Computed values

Compound & Symmetry & Case & Method & Remark & Result \\
\hline
gas-phase reaction AsCl2(OiPr) → AsCl2 + OiPr & - & - & a collision-limit estimate on PBE0-D3(BJ) & not checked against measurements & log10 of an upper bound on the high-pressure rate constant in s⁻¹ (200 °C) -13.5; log10 of an upper bound on the high-pressure rate constant in s⁻¹ (300 °C) -7.6; log10 of an upper bound on the high-pressure rate constant in s⁻¹ (400 °C) -3.5 \\
monoclinic hafnium(IV) oxide & - & Cd-for-Hf substitution (Cd$_{Hf}$), in its lowest form at each charge & DFT-HSE06 & not checked against measurements & transition level above the valence band top at a hydrostatic volume change of -1.5% (0/-2) 1.315 eV; transition level above the valence band top at a hydrostatic volume change of +1.5% (0/-2) 1.297 eV; transition level above the valence band top at -2% biaxial strain in the (001) plane (0/-2) 1.361 eV; transition level above the valence band top at +2% biaxial strain in the (001) plane (0/-2) 1.303 eV; transition level above the valence band top at -1% strain under uniaxial stress along [100] (0/-2) 1.321 eV; transition level above the valence band top at +1% strain under uniaxial stress along [100] (0/-2) 1.284 eV \\
Ge substituting for one Cu atom at a depth of 1.0 Å in Al-terminated θ-CuAl$_{2}$(001) & - & Ge relaxes off the site & rev-vdW-DF2 & this method missed its lab check on pure metals & substitution energy (Ge taken from solid Ge, Cu returned to solid Cu) 0.48 eV; segregation energy (from the like site 3.5 Å deep, negative if this site is favored) -0.73 eV \\
Mg-Si co-doped wurtzite AlN with 16.7% Mg and 16.7% Si on the cation sites & - & (0001) film at +1% biaxial strain, one quasi-random Al32Mg8Si8N48 cell & DFT (LDA) & the same calculation in r2SCAN+rVV10 missed its lab check & electromechanical coupling kt² 10.6 % \\
the gas-phase dissociative electron attachment e⁻ + MoClBr2 → MoBr2⁻ + Cl & - & - & CCSD(T)//ωB97X-D3(BJ) & not checked against measurements & thermochemical threshold energy at 0 K 1.21 eV \\
clean Pt(111) surface & - & reaction HfCl4 → HfCl3* + Cl* at a full inhibitor layer of 3-hexyne (bound by hexyne → C6H9* + ½ H2; 3.0 per nm²), less one molecule per cell,, 1.67 nm² cell & r2SCAN+rVV10 & not checked against measurements & transition-state energy (relative to the separated reactants) -1.04 eV; activation barrier (from the adsorbed state) 0.47 eV; shift of the transition-state energy by the inhibitor (inhibited less uninhibited surface, each at its best site) 0.64 eV; reaction energy (from the separated reactants to the adsorbed products) -1.14 eV \\
CsCl-type RhAl(110) under a thin melt-quenched Si3N4 layer & - & layer of 49 atoms per nm², mean of 2 samples, 100 Å² surface cell & LAK + Boltzmann transport & the same calculation in r2SCAN missed its lab check on pure metals; a learned potential made the layer; a wider cell would probably scatter more & diffuseness 1 - p of electron scattering (share of drift momentum lost, 0 if specular) 0.586; added resistivity times thickness per surface of a thick film (averaged over current directions) 17.17 μΩ cm nm; added resistivity times thickness per surface of a thick film (current along [001]) 21.24 μΩ cm nm; added resistivity times thickness per surface of a thick film (current along [1-10]) 13.22 μΩ cm nm \\
clean NiAl(110) & - & surface Al atom (bonded to 6 Ni and 3 Al, and to S of the adsorbate; 0.1 Å above the adsorbate-free surface's top heavy atom) beside intact adsorbed COS, coverage 1.08 per nm² & PBEsol ΔSCF on r2SCAN+rVV10 geometries & its lab check passed, but had no case like this; at best metastable, as a reacted form is lower & core-level Al 2p3/2 binding-energy shift (relative to the substrate's own line) 0.25 eV \\
gas-phase dissociative ionization e⁻ + GaCl(NMe3) → GaCl⁺ + NMe3 + 2 e⁻ & - & - & B2GP-PLYP-D3(BJ)//ωB97X-D3(BJ) & not checked against measurements & thermochemical threshold energy at 0 K 10.48 eV \\
Ca-Si co-doped wurtzite AlN with 8.33% Ca and 8.33% Si on the cation sites & - & (0001) film at -1% biaxial strain, one quasi-random Al40Ca4Si4N48 cell & r2SCAN+rVV10 & not checked against measurements & static permittivity perpendicular to c (at fixed strain) 8.22; static permittivity along c (at fixed strain) 9.79 \\
gaseous InMe2(SiMe3) & - & name: dimethyl(trimethylsilyl)indium & binary-encounter-Bethe (BEB) theory on Hartree-Fock orbitals with an ωB97M-V threshold & not checked against measurements & total electron-impact ionization cross section at 70 eV 22.5 Å²; total electron-impact ionization cross section at 100 eV 21.7 Å²; total electron-impact ionization cross section at 200 eV 17.0 Å²; total electron-impact ionization cross section at 500 eV 9.99 Å²; total electron-impact ionization cross section at 1000 eV 6.07 Å² \\
nickel disilicide & Fm$\bar{3}$m, cubic & freestanding 3.11-nm-thick (111)-oriented thin film, 30 atomic layers, both faces Si-terminated and cut 0.78 Å above the next Ni layer, 300 K, current along [10-1] & DFT-r2SCAN & not checked against measurements & ballistic conductance per width 18.5 G₀/nm; ballistic conductance per cross-sectional area 0.462 ×10¹⁵ S/m²; ratio to the bulk's ballistic conductance per area 0.838; ratio to the bulk's conductivity (at the same constant relaxation time) 0.686 \\
α-aluminum(III) oxide & - & Cl-H pair (Cl$_{O}$–H$_{i}$), charge +2, atom: Cl with 3 Al at 2.13 to 2.23 Å and 6 O at 2.64 to 2.71 Å, part of the defect & r2SCAN ΔSCF & such values missed their lab check, which had only other elements & core-level Cl 2p binding-energy shift (relative to Cl on O's site at charge +1) -0.55 eV; initial-state part of the Cl 2p shift (relative to Cl on O's site at charge +1) -0.59 eV; final-state (screening) part of the Cl 2p shift (relative to Cl on O's site at charge +1) 0.04 eV \\
amorphous InGaZnO4 (cooled at 3 K/ps) & - & Ga atom (bonded to 4 O; 2.67 Å from the defect) at an O vacancy (charge +2; the missing O was bonded to 1 In, 1 Ga and 2 Zn; nearest metals Zn at 2.2 Å, In at 2.5 Å, Ga at 2.7 Å, Zn at 3.0 Å and In at 3.5 Å) & DFT-r2SCAN & such values missed their lab check; a learned potential made the glass; includes a lasting rearrangement of the glass & quadrupole coupling C_Q of ⁷¹Ga -26.2 MHz; field-gradient asymmetry η 0.76 \\
the (10-14)[1-210] symmetric tilt grain boundary in hcp Hf & - & - & PBEsol + Landauer transport & the same calculation in r2SCAN missed its lab check & specific resistance 2.77 fΩ m²; mean electron reflection probability 62.1 %; Landauer conductance per area 0.2247 ×10¹⁵ S/m² \\
aqueous cleavage of the Si-H bond of Si(BH3⁻)(SiH3)(OH)-H (a cluster model of silicon with boron) by OH⁻ & - & 3 further explicit waters, etchant at 1 mol/L, associative path & ωB97M-V/C-PCM//B3LYP-D4 & this method missed its lab check; continuum solvation is poor at so high a charge & Gibbs energy of the product complex relative to the separated reactants (25 °C) -57.0 kJ/mol \\
the reaction Ta(NH2)Br2* → TaBr2* + NH2* on N-terminated ε-TaN(10-11) & - & - & r2SCAN+rVV10//rev-vdW-DF2 & the same calculation in rev-vdW-DF2 missed its lab check & activation barrier from the adsorbed reactant 0.83 eV \\
gaseous Mg(OAc) & - & name: (acetato)magnesium & ωB97X-D3(BJ) & - & Hirshfeld charge on the Mg atom 0.38 e; Hirshfeld charge on the acetato ligand -0.38 e; Hirshfeld spin population on the Mg atom 0.93; Hirshfeld spin population on the acetato ligand 0.07 \\
amorphous In-Ga oxide (In:Ga = 3:1) & - & O atom (neighbours Ga at 1.89 Å (which has 5 O), In at 2.16 Å (5 O), In at 2.22 Å (6 O), In at 2.25 Å (5 O); 3.89 Å from the defect) at an O vacancy (charge +2; the missing O was bonded to 1 In and 2 Ga; nearest metals Ga at 2.1 Å, In at 2.3 Å, Ga at 2.8 Å, In at 3.4 Å and Ga at 3.4 Å), 1 eV broadening, energy scale calibrated to ZnO's measured peak & r2SCAN with half a core hole & such values missed their lab check; a learned potential made the glass; includes a lasting rearrangement of the glass & onset of the O K-edge absorption (where the cross-section reaches 0.25 Mb) 531.62 eV; centroid of the O K-edge absorption (over 528 to 548 eV) 538.83 eV; peak energy of the O K-edge absorption (1st of 4 peaks) 535.0 eV; peak energy of the O K-edge absorption (2nd of 4 peaks) 537.1 eV; peak energy of the O K-edge absorption (3rd of 4 peaks) 538.6 eV; peak energy of the O K-edge absorption (4th of 4 peaks) 540.8 eV \\
AlN(10$\bar{1}$0) slab with a single H adsorbed on every top-layer N and a single NH$_{2}$ on every top-layer Al & - & band of the umbrella of CH3 bonded to Si (3 modes per cell) at the reacting site after the step N-H* + SiMe3(NMe2) → N-SiMe3* + HNMe2, 0.9 nm² cell & r2SCAN+rVV10 & the product may have lower forms & harmonic wavenumber of the band's lowest mode 1260 cm-1; harmonic wavenumber of the band's highest mode 1271 cm-1 \\
amorphous oxide with a metal composition of In:Ga:Zn = 3:2:1 & - & 36 In atoms, defect-free, quenched sample 2 & DFT-r2SCAN & not checked against measurements; a learned potential made the glass & mean initial-state In 1s binding-energy shift (of the 16 bonded to 5 O, relative to the mean of all) 0.08 eV; mean initial-state In 1s binding-energy shift (of the 18 bonded to 6 O, relative to the mean of all) -0.08 eV \\
elementary step *MoO$_{2}$Br$_{2}$ + *Si(CH$_{3}$)$_{3}$ → *MoO$_{2}$Br + *SiBr(CH$_{3}$)$_{3}$ on the Mo(110) surface & - & - & RPBE//rev-vdW-DF2 & this method puts whole depositions too far uphill & reaction energy (each species adsorbed separately) 0.92 eV \\
gas-phase reaction SiCl(CH3)3 + Si(OH)(OSiH3)3 → Si(CH3)3(OSi(OSiH3)3) + HCl & - & second reactant: a molecular model of a lone silanol; surface modeled: silica & transition-state theory with Eckart tunneling on PW6B95-D3(BJ)//ωB97X-D3(BJ) & not checked against measurements & log10 of the rate constant in cm³ molecule⁻¹ s⁻¹ (100 °C, high-pressure limit) -30.3; log10 of the rate constant in cm³ molecule⁻¹ s⁻¹ (200 °C, high-pressure limit) -27.4; log10 of the rate constant in cm³ molecule⁻¹ s⁻¹ (300 °C, high-pressure limit) -25.5; log10 of the rate constant in cm³ molecule⁻¹ s⁻¹ (400 °C, high-pressure limit) -24.2 \\
GaN(10-10), with one OH on each top Ga and one H on each top N & - & etch step *NH + HBr(g) → Br (held as an anion, near the surface but with no covalent bond to it) + *NH-H (HBr splitting its H-Br bond), 0.99 nm² cell & r2SCAN+rVV10 & not checked against measurements; other bonds change too & reaction energy (from the separated reactants to the product) -1.12 eV \\